At the RPBE//rev-vdW-DF2 level, atomic chlorine adsorbed on the Al-terminated (100) surface of RuAl with 5.6 preadsorbed CH<sub>3</sub> per nm² (simulation cell of 1.07 nm² in the surface plane) (remark: the same calculation in rev-vdW-DF2 missed its lab check on clean surfaces) shows an E<sub>ad</sub> (negative = bound) of -3.21 eV and a ΔE<sub>ads</sub> relative to the clean surface (positive = weaker adsorption) of 0.70 eV. According to hybrid DFT (HSE06), a N-for-O substitution (NO) in rutile SnO<sub>2</sub> (P4<sub>2</sub>/mnm, tetragonal) (charge +1, spin 1, about Cs symmetry, nucleus: Sn with 5 O at 2.00 to 2.07 Å and 1 N at 2.16 Å, 2.16 Å from the atom with the most spin) (remark: this charge is never the stable one; the isotropic part lacks core polarization) has a smallest-magnitude principal value of the ¹¹⁹Sn hyperfine tensor of 196 MHz, a ¹¹⁹Sn HFC tensor principal value (second largest in magnitude) of 196 MHz and an A(¹¹⁹Sn) principal value (largest in magnitude) of 201 MHz. According to ωB97M-V//ωB97X-D3(BJ), the gas-phase EI fragmentation pathway InF(NH<sub>2</sub>) + e⁻ → In(NH<sub>2</sub>) + F⁺ + 2e⁻ (remark: not checked against measurements) has a thermochemical threshold E<sub>th</sub>(0 K) of 20.55 eV. According to HSE06 ΔSCF on r2SCAN geometries, an O atom (neighbours Ga at 1.81 Å (which has 4 O), In at 2.13 Å (6 O), In at 2.20 Å (5 O), In at 2.63 Å (5 O); 2.5 Å from the defect) at an O vacancy (charge 0; the missing O was bonded to 2 In and 1 Ga; nearest metals Ga at 1.5 Å, In at 1.8 Å, In at 2.4 Å, Zn at 3.2 Å and Zn at 3.2 Å) in amorphous InGaZnO<sub>4</sub> quenched at 3 K/ps (remark: not checked against measurements; a learned potential made the glass) has an E<sub>B</sub>(O 1s) − ⟨E<sub>B</sub>(O 1s, defect-free film)⟩ of 0.14 eV. At the DFT (r2SCAN) level, a vacancy on the Al sublattice (VAl) in cubic AlAs (most stable geometry for each charge state) (remark: the same atoms are lower as another defect; the spin is unsure; not checked against measurements) shows a lowest principal elastic dipole moment at charge +1 and E<sub>F</sub> = E<sub>v</sub> (positive sign: defect expands the lattice) of -1.0 eV, an intermediate principal value of the elastic dipole tensor (positive = expansive) for charge state +1, Fermi level at the VBM of 1.5 eV and a P<sub>max</sub>(q = +1, E<sub>F</sub> = E<sub>VBM</sub>), largest eigenvalue of the elastic dipole tensor (positive = expansion) of 1.5 eV. According to RPBE-D3//r2SCAN+rVV10, Sn(NMe2)4 adsorbed on hydroxylated monoclinic HfO2(-111), with 2.3 terminal OH, 2.3 bridging OH and 2.3 H2O per nm² (coverage 0.76 per nm², reacted: SnC8H25N4 (with H from the surface, on Hf and O)) (remark: not checked against measurements; other products may be lower) has an adsorption energy of the reacted state relative to the gas-phase molecule (negative if exothermic) of -2.34 eV. At the harmonic transition-state theory on r2SCAN+rVV10//rev-vdW-DF2 level, the surface reaction AlCl<sub>2</sub>_ads → AlCl_ads + Cl_ads on single-crystal Ru(0001) (remark: the same calculation in rev-vdW-DF2 missed its lab check on barriers) shows a log10 of the forward rate constant in s⁻¹ at 200 °C of 12.1, a log10 of the forward rate constant in s⁻¹ at 300 °C of 12.1, a log10 of the forward rate constant in s⁻¹ at 400 °C of 12.2 and a log10 of the backward rate constant in site⁻¹ s⁻¹ at 300 °C and unit coverages of 8.1. According to CCSD(T)//ωB97X-D3(BJ), the gas-phase dissociative electron attachment e⁻ + Mo(CO)(CNMe) → Mo(CO)⁻ + CNMe (CNMe: methyl isocyanide) (remark: not checked against measurements; some of this molecule's thresholds have a large triples correction; a ground state's spin is unsure) has a thermochemical threshold E<sub>th</sub>(0 K) of 0.76 eV. According to DFT (r2SCAN), Si (Fd-3m) with As on 1.56% of the Si sites (7.7×10²⁰ cm⁻³) (periodic array of neutral dopants, at the undoped r2SCAN lattice) (remark: the same calculation in HSE06 missed its lab check) has a change in the electron optical mass on including SOC (rigid bands of the undoped host filled with as many electrons) of 0.0 %. At the PBEsol on r2SCAN geometries level, Ni migration by the vacancy mechanism in HfN (Fm-3m) (on Hf's site, paired with a vacancy of Hf) (remark: the same calculation in r2SCAN missed its lab check) shows an activation energy for diffusion with a frozen-in vacancy concentration of 2.93 eV. According to RPBE on rescaled PBEsol geometries, the {100}-microfaceted close-packed step (A step) on the (111) surface of Cu (Fm-3m, cubic) (vicinal model: unreconstructed (557), single-height steps, terrace width = 12.4 Å) (remark: such dipoles came out smaller than the few measured ones) has an electric dipole moment of one repeat length of step (positive for work function change ΔΦ < 0) of 0.117 D. According to transition-state theory on HSE06-D3(BJ)//r2SCAN+rVV10, the reaction MoO2Br2 → MoO2Br* + Br* (with one of the surface's OH pulled off it and onto the Mo) on Cu<sub>2</sub>O(100) surface bearing 5.6 bridging OH groups per nm², representing the native oxide of copper (at a gas pressure of 10 Pa, in a 1.43 nm² simulation cell) (remark: r2SCAN+rVV10 missed its lab check on sticking probabilities; an electron probably moves on adsorption; the product can fall back, so it assumes a further step that takes 1 s) has a base-10 logarithm of the per-site net rate in s⁻¹ at 150 °C, assuming no competing reactions of 4.2, a base-10 logarithm of the per-site net rate in s⁻¹ at 250 °C, assuming no competing reactions of 4.1, a base-10 logarithm of the per-site net rate in s⁻¹ at 350 °C, assuming no competing reactions of 3.1 and a base-10 logarithm of the per-site net rate in s⁻¹ at 450 °C, assuming no competing reactions of 0.9.